- calcium sulphite (P21/c): r2SCAN elastic constant (C46) -6.7 GPa
- NaZnHP2O7 (P-1): r2SCAN elastic constant (C24) 2.2 GPa, elastic constant (C25) 5.2 GPa, elastic constant (C26) -4.6 GPa, elastic constant (C34) -6.8 GPa, elastic constant (C35) 6.6 GPa, elastic constant (C36) 0.5 GPa
- Mn4Co3Pt (Pmmm): r2SCAN elastic constant (C11) 289 GPa, elastic constant (C12) 149 GPa, elastic constant (C13) 150 GPa, elastic constant (C22) 344 GPa, elastic constant (C23) 91.6 GPa, elastic constant (C33) 334 GPa
- MgTi2O4 (I41/a): r2SCAN+U elastic constant (C11) 293 GPa, elastic constant (C12) 90.6 GPa, elastic constant (C13) 123 GPa, elastic constant (C33) 216 GPa, elastic constant (C44) 67.0 GPa, elastic constant (C66) 49.8 GPa
- CsZnVP6O18 (P1): r2SCAN+U elastic constant (C44) 37.4 GPa, elastic constant (C55) 23.3 GPa, elastic constant (C66) 16.3 GPa, elastic constant (C14) -2.6 GPa, elastic constant (C15) -4.8 GPa, elastic constant (C16) 1.8 GPa
- C8H8N2S (P-1): r2SCAN+rVV10 elastic constant (C11) 23.7 GPa, elastic constant (C12) 9.6 GPa, elastic constant (C13) 8.5 GPa, elastic constant (C22) 17.5 GPa, elastic constant (C23) 4.4 GPa, elastic constant (C33) 26.6 GPa
- TaRh3Ga2 (P4/mmm): r2SCAN elastic constant (C11) 387 GPa, elastic constant (C12) 141 GPa, elastic constant (C13) 171 GPa, elastic constant (C33) 354 GPa, elastic constant (C44) 118 GPa, elastic constant (C66) 83.2 GPa
- 2H-CuAlO2 (P63/mmc): r2SCAN elastic constant (C11) 319 GPa, elastic constant (C12) 81.4 GPa, elastic constant (C13) 90.9 GPa, elastic constant (C33) 599 GPa, elastic constant (C44) 41.8 GPa
- Pb3O2Br2 (Pnma): r2SCAN+rVV10 elastic constant (C44) 8.0 GPa, elastic constant (C55) 13.0 GPa, elastic constant (C66) 11.7 GPa
- FePt8Cu2 (C2/m): r2SCAN elastic constant (C11) 338 GPa, elastic constant (C12) 210 GPa, elastic constant (C13) 165 GPa, elastic constant (C22) 309 GPa, elastic constant (C23) 206 GPa, elastic constant (C33) 342 GPa
- Pd5SnSb (P4/mmm): r2SCAN elastic constant (C11) 187 GPa, elastic constant (C12) 124 GPa, elastic constant (C13) 138 GPa, elastic constant (C33) 178 GPa, elastic constant (C44) 57.8 GPa, elastic constant (C66) 48.2 GPa
- Ti8Nb2Rh (C2/m): r2SCAN elastic constant (C46) -2.4 GPa
- Rb2SnTe5 (I4/mcm): r2SCAN+rVV10 elastic constant (C11) 30.4 GPa, elastic constant (C12) 13.1 GPa, elastic constant (C13) 10.9 GPa, elastic constant (C33) 54.7 GPa, elastic constant (C44) 11.7 GPa, elastic constant (C66) 11.5 GPa
- MgCdTe2 (P3m1): r2SCAN+rVV10 elastic constant (C11) 58.6 GPa, elastic constant (C12) 33.9 GPa, elastic constant (C13) 27.6 GPa, elastic constant (C33) 66.7 GPa, elastic constant (C44) 10.8 GPa, elastic constant (C14) 0.0 GPa
- La8Si5Bi (I-4): r2SCAN elastic constant (C16) 3.1 GPa
- Y6SnTe3Se2 (C2/m): r2SCAN+rVV10 elastic constant (C44) 58.0 GPa, elastic constant (C55) 58.2 GPa, elastic constant (C66) 40.8 GPa, elastic constant (C15) -25.3 GPa, elastic constant (C25) 24.8 GPa, elastic constant (C35) -0.1 GPa
- TiSnS4 (C2/m): r2SCAN+rVV10 elastic constant (C46) -15.1 GPa
- TiTaFe2Ir2Al2 (P-4m2): r2SCAN elastic constant (C11) 386 GPa, elastic constant (C12) 111 GPa, elastic constant (C13) 137 GPa, elastic constant (C33) 365 GPa, elastic constant (C44) 131 GPa, elastic constant (C66) 40.6 GPa
- CaRhGa3 (I4mm): r2SCAN elastic constant (C11) 109 GPa, elastic constant (C12) 42.7 GPa, elastic constant (C13) 73.8 GPa, elastic constant (C33) 132 GPa, elastic constant (C44) 27.2 GPa, elastic constant (C66) 22.0 GPa
- SrGe3S4 (Pm): r2SCAN elastic constant (C46) -0.3 GPa
- CmCl3 (P63/m): r2SCAN elastic constant (C11) 54.4 GPa, elastic constant (C12) 20.4 GPa, elastic constant (C13) 38.0 GPa, elastic constant (C33) 75.8 GPa, elastic constant (C44) 31.8 GPa
- Fe3CoGa (Cm): r2SCAN elastic constant (C46) 38.7 GPa
- V2FeNiIr2Al2 (P-4m2): r2SCAN elastic constant (C11) 357 GPa, elastic constant (C12) 92.8 GPa, elastic constant (C13) 204 GPa, elastic constant (C33) 229 GPa, elastic constant (C44) 135 GPa, elastic constant (C66) 32.1 GPa
- KLiZnO2 (C2/m): r2SCAN elastic constant (C46) 1.0 GPa